First-principles data

Formula	Symmetry	Functional	Result
BaGaH<sub>5</sub>	R32	DFT (PBE)	magnetic moment 0.00 μB/atom
LiTaN<sub>2</sub>	R-3m	r²SCAN+rVV10, averaged at 300 K	mean hole mass 0.84 mₑ